| crystal | symmetry | system | method | remark | result |
|---|---|---|---|---|---|
| quartz (SiO2) | #154 | carbon–hydrogen complex (C(Si)–H(i)), lowest-energy structure taken separately for each charge | HSE06 | not checked against measurements | change in formation energy at a hydrostatic volume change of -1.5% (charge +1, Fermi level at the valence band top) -55 meV; change in formation energy at a hydrostatic volume change of +1.5% (charge +1, Fermi level at the valence band top) 62 meV; change in formation energy at -2% biaxial strain in the (001) plane (charge +1, Fermi level at the valence band top) -149 meV; change in formation energy at +2% biaxial strain in the (001) plane (charge +1, Fermi level at the valence band top) 179 meV; change in formation energy at -1% strain under uniaxial stress along [100] in the most favourable orientation (charge +1, Fermi level at the valence band top) -85 meV; change in formation energy at +1% strain under uniaxial stress along [100] in the most favourable orientation (charge +1, Fermi level at the valence band top) 10 meV |
| interstitial N at the asymmetric 70° grain boundary (10 -6 -4 1)/(8 -6 -2 -9) in hcp Ru | - | site ranked 118 of 130 from the most stable by a learned potential, 0.99 solute atoms per nm² | PBEsol + Landauer transport | the same calculation in r2SCAN missed its lab check on pure metals' clean boundaries | specific resistance added to the clean boundary's 0.072 fΩ m²; specific resistance 0.834 fΩ m²; mean electron reflection probability (incident from the (10 -6 -4 1) grain) 53.9 %; mean electron reflection probability (incident from the (8 -6 -2 -9) grain) 59.5 %; Landauer conductance per area 0.6798 ×10¹⁵ S/m² |
| initially bare amorphous InGaZnO4, after adsorbing 7.7 HBr per nm² | - | removal of one surface atom as GaBr3(g), 1.16 nm² cell | rev-vdW-DF2//r2SCAN+rVV10 | not checked against measurements; a rebuilt layer, which a real surface needn't reach; an upper bound; one patch of a glass that a learned potential made | removal energy (at the easiest site found, with any ligands taken from the surface) 2.10 eV |
| HfO2 | Pca21 | C on O's site, charge +3, spin 1/2, on the O site with 4 Hf at a mean 2.18 Å, about C1 symmetry, nucleus: Hf with 6 O at 2.05 to 2.18 Å and 1 C at 2.35 Å, 2.35 Å from the atom with the most spin | HSE06 | the electron may be partly the host's own; the isotropic part lacks core polarization | principal ¹⁷⁷Hf hyperfine value (smallest in size) -0.74 MHz; principal ¹⁷⁷Hf hyperfine value (middle in size) 2.32 MHz; principal ¹⁷⁷Hf hyperfine value (largest in size) 13.6 MHz |
| Cl-capped silicon (100)-(2×1) surface, one Cl on each atom of the dimers | - | reaction Cl* + AsH3 → AsH2* + HCl, supercell area 1.18 nm², p_gas = 10 Pa | transition-state theory on HSE06-D3(BJ)//r2SCAN+rVV10 | r2SCAN+rVV10 missed its lab check on sticking probabilities | log10 of the net rate per site in s⁻¹, ignoring competing reactions (150 °C) -9.0; log10 of the net rate per site in s⁻¹, ignoring competing reactions (250 °C) -7.1; log10 of the net rate per site in s⁻¹, ignoring competing reactions (350 °C) -5.8; log10 of the net rate per site in s⁻¹, ignoring competing reactions (450 °C) -4.8 |